First-principles data

a cyclopentadienyl (Cp) adlayer on Mo(111) (surface cell area 1.55 nm²) was studied in rev-vdW-DF2 (remark: not checked against measurements), where its ΔEf per adsorbate at 0.6 nm^-2 vs. CH4(g) and H2(g), mean equals 3.60 eV, its ΔEf per adsorbate at 1.3 nm^-2 vs. CH4(g) and H2(g), mean equals 3.79 eV, its ΔEf per adsorbate at 1.9 nm^-2 vs. CH4(g) and H2(g), mean equals 3.87 eV, its ΔEf per adsorbate at 2.6 nm^-2 vs. CH4(g) and H2(g), mean equals 4.02 eV, its ΔEf per adsorbate at 3.9 nm^-2 vs. CH4(g) and H2(g), mean equals 4.40 eV and its ΔEf per adsorbate at 4.5 nm^-2 vs. CH4(g) and H2(g), mean equals 4.69 eV. atomic Cl adlayer on Ni(111) (surface cell area 0.85 nm²) was studied in rev-vdW-DF2 (remark: not checked against measurements), where its E_form per adsorbate (mean, 1.2 nm⁻², Cl2(g) reference) equals -2.24 eV, its E_form per adsorbate (mean, 3.5 nm⁻², Cl2(g) reference) equals -2.23 eV, its E_form per adsorbate (mean, 4.7 nm⁻², Cl2(g) reference) equals -2.23 eV, its E_form per adsorbate (mean, 5.9 nm⁻², Cl2(g) reference) equals -2.16 eV, its E_form per adsorbate (mean, 7.1 nm⁻², Cl2(g) reference) equals -2.09 eV and its E_form per adsorbate (mean, 8.3 nm⁻², Cl2(g) reference) equals -2.01 eV. Within rev-vdW-DF2, an adlayer of MoCp on Mo/N-terminated β-Mo2N(001) (surface cell area 1.62 nm²) (remark: not checked against measurements; lies above a mixture of thinner and denser layers in rev-vdW-DF2) is found to have an E_f per adsorbate at 1.2 nm⁻² (average, referenced to Mo(s), CH4(g) and H2(g)) of 5.00 eV and an E_f per adsorbate at 2.5 nm⁻² (average, referenced to Mo(s), CH4(g) and H2(g)) of 4.87 eV. Within RPBE//rev-vdW-DF2, atomic phosphorus adsorbed as a layer on Si-terminated tetragonal MoSi2(112) (surface cell area 1.24 nm²) (remark: not checked against measurements; the surface itself rearranges) is found to have a ΔEf per adsorbate at 7.3 nm^-2 vs. PH3(g) and H2(g), mean of -0.40 eV. the (112) facet of tetragonal WSi2, Si-terminated, with adsorbed SiH (surface cell area 1.24 nm²) was studied in rev-vdW-DF2 (remark: not checked against measurements; the surface itself rearranges; lies above a mixture of thinner and denser layers in rev-vdW-DF2; may be far too high, as forms that rebuild the surface were set aside), where its ΔEf per adsorbate at 7.2 nm^-2 vs. SiH4(g) and H2(g), mean equals -0.29 eV. Within optB88-vdW//rev-vdW-DF2, adsorbed layer of H atoms on Co/Si-terminated CoSi(100) (surface cell area 1.17 nm²) (remark: not checked against measurements) is found to have an E_form per adsorbate (mean, 0.9 nm⁻², H2(g) reference) of -0.19 eV, an E_form per adsorbate (mean, 7.7 nm⁻², H2(g) reference) of -0.22 eV, an E_form per adsorbate (mean, 10.2 nm⁻², H2(g) reference) of -0.22 eV, an E_form per adsorbate (mean, 12.8 nm⁻², H2(g) reference) of -0.18 eV, an E_form per adsorbate (mean, 15.4 nm⁻², H2(g) reference) of -0.13 eV and an E_form per adsorbate (mean, 17.9 nm⁻², H2(g) reference) of -0.11 eV. Within rev-vdW-DF2, atomic nitrogen on Al-terminated gamma-TiAl(110) (surface cell area 1.37 nm²) (remark: not checked against measurements) is found to have an E_form per adsorbate (mean, 0.7 nm⁻², N2(g) reference) of -2.10 eV and an E_form per adsorbate (mean, 2.2 nm⁻², N2(g) reference) of -2.11 eV. layer of I adatoms on the Al-terminated (100) surface of RuAl (surface cell area 1.07 nm²) was studied in r2SCAN+rVV10//rev-vdW-DF2 (remark: not checked against measurements), where its E_form per adsorbate (mean, 6.5 nm⁻², I2(g) reference) equals -1.81 eV, its E_form per adsorbate (mean, 7.4 nm⁻², I2(g) reference) equals -1.59 eV and its E_form per adsorbate (mean, 8.4 nm⁻², I2(g) reference) equals -1.42 eV. CH3CH(CH3)O adlayer on the Si/Ti-terminated Ti5Si3(0001) surface (surface cell area 1.44 nm²) was studied in optB88-vdW//rev-vdW-DF2 (remark: not checked against measurements; the program warned about an electronic state), where its Ē_f per adsorbate (θ = 0.7 nm⁻², zero of energy: CH4(g), H2O(g), H2(g)) equals -0.81 eV and its Ē_f per adsorbate (θ = 1.4 nm⁻², zero of energy: CH4(g), H2O(g), H2(g)) equals -0.78 eV. Within rev-vdW-DF2, CH3O adlayer on Si-terminated Mo5Si3(110) (surface cell area 1.01 nm²) (remark: not checked against measurements; the surface itself rearranges) is found to have a Ē_f per adsorbate (θ = 9.9 nm⁻², zero of energy: CH4(g), H2O(g), H2(g)) of 0.43 eV. an adlayer of RuCp on Ru(0001) (surface cell area 1.02 nm²) was studied in optB88-vdW//rev-vdW-DF2 (remark: not checked against measurements), where its E_f per adsorbate at 1.0 nm⁻² (average, referenced to Ru(s), CH4(g) and H2(g)) equals 4.89 eV, its E_f per adsorbate at 2.0 nm⁻² (average, referenced to Ru(s), CH4(g) and H2(g)) equals 4.97 eV, its E_f per adsorbate at 2.9 nm⁻² (average, referenced to Ru(s), CH4(g) and H2(g)) equals 4.94 eV and its E_f per adsorbate at 3.9 nm⁻² (average, referenced to Ru(s), CH4(g) and H2(g)) equals 5.04 eV. Within optB88-vdW//rev-vdW-DF2, an adlayer of CHC on Co/Si-terminated CoSi2(110) (1.21 nm² cell) (remark: not checked against measurements) is found to have a ΔEf per adsorbate at 0.8 nm^-2 vs. CH4(g) and H2(g), mean of 3.13 eV, a ΔEf per adsorbate at 3.3 nm^-2 vs. CH4(g) and H2(g), mean of 3.22 eV, a ΔEf per adsorbate at 4.9 nm^-2 vs. CH4(g) and H2(g), mean of 3.30 eV and a ΔEf per adsorbate at 6.6 nm^-2 vs. CH4(g) and H2(g), mean of 3.41 eV. Within RPBE//rev-vdW-DF2, F adlayer on MnP-structured RhSi(011), Si-terminated, indexed in the b < a < c axis setting (surface cell area 1.58 nm²) (remark: not checked against measurements; the surface itself rearranges; may be far too high, as forms that rebuild the surface were set aside) is found to have an E_form per adsorbate (mean, 12.6 nm⁻², F2(g) reference) of -3.31 eV, an E_form per adsorbate (mean, 17.7 nm⁻², F2(g) reference) of -3.03 eV and an E_form per adsorbate (mean, 18.9 nm⁻², F2(g) reference) of -2.96 eV. a layer of F adatoms on C54-TiSi2(131) with Si/Ti termination (lattice constants a < b < c) (surface cell area 1.11 nm²) was studied in r2SCAN+rVV10//rev-vdW-DF2 (remark: not checked against measurements), where its E_form per adsorbate (mean, 12.7 nm⁻², F2(g) reference) equals -4.09 eV. an adlayer of NH on Al/Co-terminated CoAl(110) (0.91 nm² cell) was studied in optB88-vdW//rev-vdW-DF2 (remark: not checked against measurements; the surface itself rearranges), where its ΔEf per adsorbate at 13.2 nm^-2 vs. NH3(g) and H2(g), mean equals -0.13 eV. Within r2SCAN+rVV10//rev-vdW-DF2, an adlayer of CH on W(110) (1.14 nm² cell) is found to have a ΔEf per adsorbate at 0.9 nm^-2 vs. CH4(g) and H2(g), mean of -0.22 eV, a ΔEf per adsorbate at 3.5 nm^-2 vs. CH4(g) and H2(g), mean of -0.28 eV, a ΔEf per adsorbate at 5.3 nm^-2 vs. CH4(g) and H2(g), mean of 0.00 eV, a ΔEf per adsorbate at 7.0 nm^-2 vs. CH4(g) and H2(g), mean of 0.14 eV, a ΔEf per adsorbate at 8.8 nm^-2 vs. CH4(g) and H2(g), mean of 0.30 eV and a ΔEf per adsorbate at 10.5 nm^-2 vs. CH4(g) and H2(g), mean of 0.41 eV. Within RPBE//rev-vdW-DF2, layer of Ta adatoms on the Al-terminated (110) surface of Al3Ta (surface cell area 1.4 nm²) (remark: not checked against measurements; the surface itself rearranges) is found to have a mean formation energy per adsorbate at 17.9 per nm², against Ta(s) of 0.60 eV. CHC adlayer on Si-terminated NbSi2(10-12) (surface cell area 1.53 nm²) was studied in optB88-vdW//rev-vdW-DF2 (remark: not checked against measurements; the surface itself rearranges; at best metastable in rev-vdW-DF2), where its ΔEf per adsorbate at 12.4 nm^-2 vs. CH4(g) and H2(g), mean equals 3.38 eV. Within rev-vdW-DF2, NH2 adsorbed on Ru/Si-terminated CsCl-type RuSi(110) (surface cell area 0.97 nm²) (remark: not checked against measurements) is found to have a ΔEf per adsorbate at 1.0 nm^-2 vs. NH3(g) and H2(g), mean of -0.31 eV, a ΔEf per adsorbate at 4.1 nm^-2 vs. NH3(g) and H2(g), mean of -0.25 eV, a ΔEf per adsorbate at 6.2 nm^-2 vs. NH3(g) and H2(g), mean of -0.17 eV, a ΔEf per adsorbate at 8.2 nm^-2 vs. NH3(g) and H2(g), mean of -0.14 eV, a ΔEf per adsorbate at 10.3 nm^-2 vs. NH3(g) and H2(g), mean of -0.07 eV and a ΔEf per adsorbate at 12.3 nm^-2 vs. NH3(g) and H2(g), mean of 0.01 eV. Within rev-vdW-DF2, an adlayer of IrCp on Ir(211) (1.82 nm² cell) (remark: not checked against measurements; a forced packing, past saturation) is found to have an E_f per adsorbate at 4.9 nm⁻² (average, referenced to Ir(s), CH4(g) and H2(g)) of 5.33 eV. Within RPBE//rev-vdW-DF2, NH2 adsorbed on Pt(111) (surface cell area 1.29 nm²) is found to have a ΔEf per adsorbate at 0.8 nm^-2 vs. NH3(g) and H2(g), mean of 0.44 eV, a ΔEf per adsorbate at 3.1 nm^-2 vs. NH3(g) and H2(g), mean of 0.53 eV, a ΔEf per adsorbate at 4.7 nm^-2 vs. NH3(g) and H2(g), mean of 0.64 eV, a ΔEf per adsorbate at 6.2 nm^-2 vs. NH3(g) and H2(g), mean of 0.72 eV, a ΔEf per adsorbate at 9.3 nm^-2 vs. NH3(g) and H2(g), mean of 0.83 eV and a ΔEf per adsorbate at 10.9 nm^-2 vs. NH3(g) and H2(g), mean of 0.91 eV. an adlayer of CN on Hf/N-terminated HfN(100) (1.03 nm² cell) was studied in RPBE//rev-vdW-DF2 (remark: not checked against measurements), where its Ē_f per adsorbate (θ = 8.8 nm⁻², zero of energy: CH4(g), NH3(g), H2(g)) equals 2.65 eV and its Ē_f per adsorbate (θ = 11.7 nm⁻², zero of energy: CH4(g), NH3(g), H2(g)) equals 3.28 eV. Within r2SCAN+rVV10//rev-vdW-DF2, CH3C adlayer on the Al/Sc-terminated Al3Sc(111) surface (surface cell area 1.16 nm²) (remark: not checked against measurements; the surface itself rearranges) is found to have a ΔEf per adsorbate at 5.2 nm^-2 vs. CH4(g) and H2(g), mean of 2.13 eV, a ΔEf per adsorbate at 6.0 nm^-2 vs. CH4(g) and H2(g), mean of 2.14 eV, a ΔEf per adsorbate at 8.6 nm^-2 vs. CH4(g) and H2(g), mean of 2.35 eV and a ΔEf per adsorbate at 9.5 nm^-2 vs. CH4(g) and H2(g), mean of 2.39 eV. SiH adlayer on Si-terminated Mo3Si(110) (surface cell area 1.35 nm²) was studied in RPBE//rev-vdW-DF2 (remark: not checked against measurements), where its ΔEf per adsorbate at 0.7 nm^-2 vs. SiH4(g) and H2(g), mean equals -0.39 eV, its ΔEf per adsorbate at 3.0 nm^-2 vs. SiH4(g) and H2(g), mean equals -0.52 eV, its ΔEf per adsorbate at 5.9 nm^-2 vs. SiH4(g) and H2(g), mean equals -0.35 eV, its ΔEf per adsorbate at 8.9 nm^-2 vs. SiH4(g) and H2(g), mean equals -0.13 eV, its ΔEf per adsorbate at 11.8 nm^-2 vs. SiH4(g) and H2(g), mean equals -0.06 eV and its ΔEf per adsorbate at 13.3 nm^-2 vs. SiH4(g) and H2(g), mean equals 0.04 eV. Within optB88-vdW//rev-vdW-DF2, an adlayer of NH on Al-terminated Al3Ti(110) (1.4 nm² cell) (remark: not checked against measurements) is found to have a ΔEf per adsorbate at 0.7 nm^-2 vs. NH3(g) and H2(g), mean of -1.20 eV, a ΔEf per adsorbate at 2.1 nm^-2 vs. NH3(g) and H2(g), mean of -1.24 eV, a ΔEf per adsorbate at 4.3 nm^-2 vs. NH3(g) and H2(g), mean of -1.12 eV and a ΔEf per adsorbate at 12.9 nm^-2 vs. NH3(g) and H2(g), mean of -0.96 eV. Within optB88-vdW//rev-vdW-DF2, a layer of adsorbed methylcyclopentadienyl on Rh(211) (surface cell area 1.78 nm²) (remark: not checked against measurements; a forced packing, past saturation) is found to have a ΔEf per adsorbate at 3.9 nm^-2 vs. CH4(g) and H2(g), mean of 5.21 eV and a ΔEf per adsorbate at 4.5 nm^-2 vs. CH4(g) and H2(g), mean of 5.46 eV. Within optB88-vdW//rev-vdW-DF2, a layer of O adatoms on Si-terminated ZrSi2(021) (lattice parameters c < a < b) (surface cell area 0.92 nm²) (remark: not checked against measurements) is found to have an E_form per adsorbate (mean, 1.1 nm⁻², O2(g) reference) of -4.03 eV and an E_form per adsorbate (mean, 4.4 nm⁻², O2(g) reference) of -3.91 eV. Within optB88-vdW//rev-vdW-DF2, CHC adlayer on the N/Ti-terminated TiN(100) surface (surface cell area 1.07 nm²) (remark: not checked against measurements) is found to have a ΔEf per adsorbate at 0.9 nm^-2 vs. CH4(g) and H2(g), mean of 3.88 eV and a ΔEf per adsorbate at 3.7 nm^-2 vs. CH4(g) and H2(g), mean of 4.00 eV. Within optB88-vdW//rev-vdW-DF2, an adlayer of dmap on Cu(111) (0.9 nm² cell, dmap: 1-dimethylamino-2-propoxide) (remark: not checked against measurements) is found to have an average formation energy ΔE_form per adsorbed species at 1.1 adsorbates/nm², with gaseous CH4, H2O, NH3 and H2 as references of 3.44 eV, an average formation energy ΔE_form per adsorbed species at 2.2 adsorbates/nm², with gaseous CH4, H2O, NH3 and H2 as references of 3.65 eV, an average formation energy ΔE_form per adsorbed species at 3.3 adsorbates/nm², with gaseous CH4, H2O, NH3 and H2 as references of 3.84 eV and an average formation energy ΔE_form per adsorbed species at 4.4 adsorbates/nm², with gaseous CH4, H2O, NH3 and H2 as references of 4.07 eV. Within rev-vdW-DF2, an adlayer of CHC on Al-terminated θ-CuAl2(001) (1.46 nm² cell) (remark: not checked against measurements; the surface itself rearranges; lies above a mixture of thinner and denser layers in rev-vdW-DF2) is found to have a ΔEf per adsorbate at 4.1 nm^-2 vs. CH4(g) and H2(g), mean of 3.35 eV. an overlayer of N atoms on TiSi(210) (Si termination, b < c < a) (surface cell area 0.97 nm²) was studied in optB88-vdW//rev-vdW-DF2 (remark: not checked against measurements; the surface itself rearranges), where its E_form per adsorbate (mean, 10.3 nm⁻², N2(g) reference) equals -1.07 eV. Within rev-vdW-DF2, an adlayer of atomic N on Al-terminated D023-ZrAl3(110) (1.47 nm² cell) (remark: not checked against measurements; the surface itself rearranges; may be far too high, as forms that rebuild the surface were set aside) is found to have an E_form per adsorbate (mean, 8.2 nm⁻², N2(g) reference) of -1.31 eV and an E_form per adsorbate (mean, 10.2 nm⁻², N2(g) reference) of -1.29 eV.